Q: What does detailed balance with unit sticking on rev-vdW-DF2 give for the NiCl$_{2}$ adsorbate on the Ni/Si-terminated NiSi(111) facet (remark: this method missed its lab check on binding energies)?
A: The log10 k$_{des}$ (s⁻¹) at 200 °C is -26.3, the log10 k$_{des}$ (s⁻¹) at 300 °C is -18.8 and the log10 k$_{des}$ (s⁻¹) at 400 °C is -13.5.

Task: estimate the detailed balance with unit sticking on rev-vdW-DF2 result for TiBr$_{4}$ on Al-terminated Al$_{3}$Ti(110) (remark: this method missed its lab check on binding energies; the program warned about an electronic state).
Answer: log10 k$_{des}$ (s⁻¹) at 200 °C -6.4, log10 k$_{des}$ (s⁻¹) at 300 °C -2.3 and log10 k$_{des}$ (s⁻¹) at 400 °C 0.5

Task: estimate the detailed balance with unit sticking on optB88-vdW//rev-vdW-DF2 result for CH$_{3}$Br on Si-terminated Mo$_{3}$Si(110) (remark: the same calculation in rev-vdW-DF2 missed its lab check on binding energies).
Answer: log10 k$_{des}$ (s⁻¹) at 200 °C 9.2, log10 k$_{des}$ (s⁻¹) at 300 °C 10.2 and log10 k$_{des}$ (s⁻¹) at 400 °C 10.8

Q: What does detailed balance with unit sticking on r2SCAN+rVV10//rev-vdW-DF2 give for CO adsorbed on Ir(111) (remark: the same calculation in rev-vdW-DF2 missed its lab check on binding energies)?
A: The log10 k$_{des}$ (s⁻¹) at 200 °C is -9.2, the log10 k$_{des}$ (s⁻¹) at 300 °C is -4.8 and the log10 k$_{des}$ (s⁻¹) at 400 °C is -1.8.

Q: What does detailed balance with unit sticking on r2SCAN+rVV10//rev-vdW-DF2 give for O$_{2}$ on a tetragonal MoSi$_{2}$(110) surface terminated by both Mo and Si atoms (remark: the same calculation in rev-vdW-DF2 missed its lab check on binding energies; some starts fell apart, so it may be short-lived)?
A: The log10 k$_{des}$ (s⁻¹) at 200 °C is -11.5, the log10 k$_{des}$ (s⁻¹) at 300 °C is -6.6 and the log10 k$_{des}$ (s⁻¹) at 400 °C is -3.2.

Q: What does detailed balance with unit sticking on RPBE//rev-vdW-DF2 give for CHCCCH adsorbed on the Mo(321) surface (remark: the same calculation in rev-vdW-DF2 missed its lab check on binding energies)?
A: The log10 k$_{des}$ (s⁻¹) at 200 °C is -29.6, the log10 k$_{des}$ (s⁻¹) at 300 °C is -21.3 and the log10 k$_{des}$ (s⁻¹) at 400 °C is -15.4.

Task: estimate the detailed balance with unit sticking on r2SCAN+rVV10//rev-vdW-DF2 result for the CH$_{3}$NCCH$_{2}$ adsorbate on the Al/Ni-terminated NiAl(110) facet (remark: the same calculation in rev-vdW-DF2 missed its lab check on binding energies).
Answer: log10 k$_{des}$ (s⁻¹) at 200 °C -3.9, log10 k$_{des}$ (s⁻¹) at 300 °C 0.1 and log10 k$_{des}$ (s⁻¹) at 400 °C 2.8

Task: estimate the detailed balance with unit sticking on RPBE//rev-vdW-DF2 result for BHCl$_{2}$ adsorbed on the Rh(111) surface (remark: the same calculation in rev-vdW-DF2 missed its lab check on binding energies).
Answer: log10 k$_{des}$ (s⁻¹) at 200 °C 9.9, log10 k$_{des}$ (s⁻¹) at 300 °C 11.1 and log10 k$_{des}$ (s⁻¹) at 400 °C 11.9

Task: estimate the detailed balance with unit sticking on r2SCAN+rVV10//rev-vdW-DF2 result for AlCl2I on Al-terminated gamma-TiAl(110) (remark: the same calculation in rev-vdW-DF2 missed its lab check on binding energies; some starts fell apart, so it may be short-lived; the slab's lower magnetic state isn't used).
Answer: log10 k$_{des}$ (s⁻¹) at 200 °C -5.7, log10 k$_{des}$ (s⁻¹) at 300 °C -1.7 and log10 k$_{des}$ (s⁻¹) at 400 °C 1.0

Task: estimate the detailed balance with unit sticking on optB88-vdW//rev-vdW-DF2 result for the SiH$_{2}$I$_{2}$ adsorbate on the Co/Si-terminated CoSi$_{2}$(110) facet (remark: the same calculation in rev-vdW-DF2 missed its lab check on binding energies).
Answer: log10 k$_{des}$ (s⁻¹) at 200 °C 6.7, log10 k$_{des}$ (s⁻¹) at 300 °C 8.4 and log10 k$_{des}$ (s⁻¹) at 400 °C 9.6

Q: What does detailed balance with unit sticking on rev-vdW-DF2 give for atomic Cl adsorbed on Co/Si-terminated CoSi(100) (remark: this method missed its lab check on binding energies)?
A: The log10 k$_{des}$ (s⁻¹) at 200 °C is -22.1, the log10 k$_{des}$ (s⁻¹) at 300 °C is -15.7 and the log10 k$_{des}$ (s⁻¹) at 400 °C is -11.3.

Task: estimate the detailed balance with unit sticking on RPBE//rev-vdW-DF2 result for the CH$_{2}$CCH$_{2}$ adsorbate on the Al/Ir-terminated IrAl(110) facet (remark: the same calculation in rev-vdW-DF2 missed its lab check on binding energies).
Answer: log10 k$_{des}$ (s⁻¹) at 200 °C 9.9, log10 k$_{des}$ (s⁻¹) at 300 °C 11.2 and log10 k$_{des}$ (s⁻¹) at 400 °C 12.1

Task: estimate the detailed balance with unit sticking on optB88-vdW//rev-vdW-DF2 result for CH$_{3}$I on Si-terminated RhSi(011) in the MnP structure, indexed with b < a < c (remark: the same calculation in rev-vdW-DF2 missed its lab check on binding energies).
Answer: log10 k$_{des}$ (s⁻¹) at 200 °C 8.0, log10 k$_{des}$ (s⁻¹) at 300 °C 9.2 and log10 k$_{des}$ (s⁻¹) at 400 °C 9.9

Q: What does detailed balance with unit sticking on rev-vdW-DF2 give for IrF5 adsorbed on Si-terminated IrSi(011) (axes b < a < c) (remark: this method missed its lab check on binding energies; some starts fell apart, so it may be short-lived)?
A: The log10 k$_{des}$ (s⁻¹) at 200 °C is -41.7, the log10 k$_{des}$ (s⁻¹) at 300 °C is -31.2 and the log10 k$_{des}$ (s⁻¹) at 400 °C is -23.9.

Q: What does detailed balance with unit sticking on RPBE//rev-vdW-DF2 give for Al(iPr-amd)I2 adsorbed on Al/Co-terminated CoAl(110) (iPr-amd: N,N'-diisopropylacetamidinate) (remark: the same calculation in rev-vdW-DF2 missed its lab check on binding energies; an adsorbate has partly split)?
A: The log10 k$_{des}$ (s⁻¹) at 200 °C is 4.1, the log10 k$_{des}$ (s⁻¹) at 300 °C is 6.7 and the log10 k$_{des}$ (s⁻¹) at 400 °C is 8.5.

Task: estimate the detailed balance with unit sticking on r2SCAN+rVV10//rev-vdW-DF2 result for Cu(hfac)2 adsorbed on Al-terminated θ-CuAl2(001) (hfac: hexafluoroacetylacetonate) (remark: the same calculation in rev-vdW-DF2 missed its lab check on binding energies).
Answer: log10 k$_{des}$ (s⁻¹) at 200 °C -49.5, log10 k$_{des}$ (s⁻¹) at 300 °C -37.4 and log10 k$_{des}$ (s⁻¹) at 400 °C -28.9

Q: What does detailed balance with unit sticking on optB88-vdW//rev-vdW-DF2 give for AlH(CH$_{3}$)I on Al-terminated Al$_{3}$Ta(110) (remark: the same calculation in rev-vdW-DF2 missed its lab check on binding energies)?
A: The log10 k$_{des}$ (s⁻¹) at 200 °C is -3.8, the log10 k$_{des}$ (s⁻¹) at 300 °C is -0.1 and the log10 k$_{des}$ (s⁻¹) at 400 °C is 2.5.

Q: What does detailed balance with unit sticking on RPBE//rev-vdW-DF2 give for CH$_{3}$C(CH$_{2}$)CH$_{3}$ adsorbed on the W(110) surface (remark: the same calculation in rev-vdW-DF2 missed its lab check on binding energies)?
A: The log10 k$_{des}$ (s⁻¹) at 200 °C is 12.2, the log10 k$_{des}$ (s⁻¹) at 300 °C is 13.2 and the log10 k$_{des}$ (s⁻¹) at 400 °C is 13.9.

Q: What does detailed balance with unit sticking on optB88-vdW//rev-vdW-DF2 give for C$_{2}$H$_{2}$ adspecies on the Si termination of tetragonal WSi$_{2}$(112) (remark: the same calculation in rev-vdW-DF2 missed its lab check on binding energies)?
A: The log10 k$_{des}$ (s⁻¹) at 200 °C is -5.1, the log10 k$_{des}$ (s⁻¹) at 300 °C is -1.2 and the log10 k$_{des}$ (s⁻¹) at 400 °C is 1.6.

Task: estimate the detailed balance with unit sticking on RPBE//rev-vdW-DF2 result for C$_{2}$H$_{2}$ adsorbed on the Ru(10$\bar{1}$5) surface (remark: the same calculation in rev-vdW-DF2 missed its lab check on binding energies).
Answer: log10 k$_{des}$ (s⁻¹) at 200 °C -9.4, log10 k$_{des}$ (s⁻¹) at 300 °C -4.8 and log10 k$_{des}$ (s⁻¹) at 400 °C -1.6

Task: estimate the detailed balance with unit sticking on RPBE//rev-vdW-DF2 result for Al(N(CH3)2)3 adsorbed on Al-terminated RuAl(100) (remark: the same calculation in rev-vdW-DF2 missed its lab check on binding energies).
Answer: log10 k$_{des}$ (s⁻¹) at 200 °C 8.4, log10 k$_{des}$ (s⁻¹) at 300 °C 10.4 and log10 k$_{des}$ (s⁻¹) at 400 °C 11.7

Task: estimate the detailed balance with unit sticking on RPBE//rev-vdW-DF2 result for HCN adsorbed on the silicon-terminated (021) face of the C49 polymorph of TiSi$_{2}$ (a axis shortest, b axis longest) (remark: the same calculation in rev-vdW-DF2 missed its lab check on binding energies).
Answer: log10 k$_{des}$ (s⁻¹) at 200 °C 5.8, log10 k$_{des}$ (s⁻¹) at 300 °C 7.8 and log10 k$_{des}$ (s⁻¹) at 400 °C 9.2

Q: What does detailed balance with unit sticking on rev-vdW-DF2 give for cyclo[CH(CH3)CH2CH2CH2CH2] adsorbed on Si-terminated ZrSi2(021) (axes c < a < b) (remark: this method missed its lab check on binding energies)?
A: The log10 k$_{des}$ (s⁻¹) at 200 °C is 11.5, the log10 k$_{des}$ (s⁻¹) at 300 °C is 12.3 and the log10 k$_{des}$ (s⁻¹) at 400 °C is 12.9.

Q: What does detailed balance with unit sticking on r2SCAN+rVV10//rev-vdW-DF2 give for surface-bound AlH$_{2}$(acac) on Cu(111) (acac: acetylacetonate) (remark: the same calculation in rev-vdW-DF2 missed its lab check on binding energies; some starts fell apart, so it may be short-lived)?
A: The log10 k$_{des}$ (s⁻¹) at 200 °C is -2.3, the log10 k$_{des}$ (s⁻¹) at 300 °C is 1.2 and the log10 k$_{des}$ (s⁻¹) at 400 °C is 3.6.